* La₃SiBr₃ [No. 214]: r²SCAN+rVV10 absorptive part of the interband relative permittivity at 3 eV 4.9, absorptive part of the interband relative permittivity at 5 eV 3.5
* BeCs₂GeTe₄ [No. 70]: r²SCAN+rVV10 calculated VBM–CBM gap 1.18 eV
* V₇Ge [No. 139]: r2SCAN elastic shear modulus 64.5 GPa, modulus of elasticity 171 GPa, Poisson's ratio (μ) 0.32, mass per unit volume 6.60 g/cm³, bulk modulus (K) 160 GPa, universal anisotropy factor AU 0.02
* Ca₃Cu₆P₈O₃₂ [No. 1]: r2SCAN atomic volume 12.9 Å³/atom
* C₁₀H₆O₆ [No. 15]: r²SCAN+rVV10 shortest H–O distance 1.01 Å, shortest C–H distance 1.08 Å, shortest C–O distance 1.24 Å, closest C–C contact distance 1.35 Å
* Rh₂YB [No. 63]: r2SCAN (ρλ)_max (worst transport axis) 27.7 ×10⁻¹⁶ Ω m²
* YAtBr₂ [No. 12]: r²SCAN+rVV10 shifted to the HSE06 gap n(0) 2.00, high-frequency relative permittivity 3.98, n at 589 nm 2.07, long-wavelength refractive-index anisotropy 0.097, Δn at 589 nm 0.121, V-number 18
* AlGaCu₂Ir₂Ti₂ [No. 115]: r2SCAN N(EF) with SOC 0.83 per eV per atom
* Ru₂NbY [No. 225]: r2SCAN (remark: metallic, and in good metals electrons carry most of the heat) B/G ratio 2.67, longitudinal sound velocity 5.43 km/s, shear wave velocity 2.71 km/s, mean sound speed 3.04 km/s, ΘD 350 K, minimum lattice thermal conductivity 0.90 W m⁻¹ K⁻¹
* In₂Ag₃MgY₃ [No. 38]: r2SCAN elastic tensor component C11 80.2 GPa, elastic tensor component C12 68.7 GPa, elastic tensor component C13 62.2 GPa, elastic tensor component C22 111 GPa, elastic tensor component C23 43.5 GPa, elastic tensor component C33 113 GPa
* CdRbCs₂F₆ [No. 225]: r2SCAN absorptive part of the interband relative permittivity at 0.5 eV 0.00, absorptive part of the interband relative permittivity at 0.75 eV 0.00, absorptive part of the interband relative permittivity at 1 eV 0.02, absorptive part of the interband relative permittivity at 1.25 eV 1.3, absorptive part of the interband relative permittivity at 1.5 eV 1.0, absorptive part of the interband relative permittivity at 2 eV 0.51
* ZrU₂S₆ [No. 12]: r²SCAN+rVV10 atomic volume 25.8 Å³/atom
* CsCrSnF6 [Cm]: r²SCAN+U effective mass of holes in the b direction 3.0 m_0, effective hole mass parallel to a 3.6 m_0
* C₁₄H₁₃ClN₂PdS [No. 2]: r²SCAN+rVV10 energy offset between the first and second valence bands 0.03 eV
* SbAsS₃ [No. 62]: r²SCAN+rVV10 Vzz(Sb) -18.6 ×10²¹ V/m², quadrupole asymmetry parameter for antimony 0.48, Sb quadrupolar coupling constant CQ (absolute value) 245 MHz, max. NQR freq. (Sb) 70.5 MHz, Vzz(As) -13.7 ×10²¹ V/m², quadrupole asymmetry parameter for arsenic 0.01
* BiCr2TaO8 [Cmmm]: r²SCAN+U magnetization M 0.00 μB/atom
* Ni₂Y₂LaB₂N₃ [No. 139]: r2SCAN elastic shear modulus 93.3 GPa, modulus of elasticity 237 GPa, Poisson's ratio (μ) 0.27, mass per unit volume 6.43 g/cm³, bulk modulus (K) 169 GPa, universal anisotropy factor AU 0.24
* MoTiN₂ [No. 123]: r2SCAN electronic DOS at the Fermi energy 0.47 per eV per atom
* TlHgKSe [No. 216]: r²SCAN+rVV10 CBM effective mass 0.38 m_0
* SnNiCoZr [No. 216]: r2SCAN absorption cross section per unit volume of a small sphere in water from 400 to 700 nm 11 μm²/μm³, absorption cross section per unit volume of a small sphere in water from 700 to 1350 nm 5.9 μm²/μm³
* C₁₃H₁₅ClMoO₃ [No. 2]: HSE06 calculated smallest direct band-gap energy Eg,dir 3.26 eV, calculated electronic band gap Eg with SOC included 3.26 eV
* ordered RhSn₀.₂₅Ge₀.₇₅ [No. 6]: r2SCAN elastic tensor component C44 63.3 GPa, elastic tensor component C55 71.7 GPa, elastic tensor component C66 96.0 GPa, elastic tensor component C15 -5.8 GPa, elastic tensor component C25 0.7 GPa, elastic tensor component C35 10.4 GPa
* InKS₂ [No. 15]: r²SCAN+rVV10 formation energy -1.16 eV per atom
* Hg₃La [No. 194]: r2SCAN electronic DOS at the Fermi energy 0.65 per eV per atom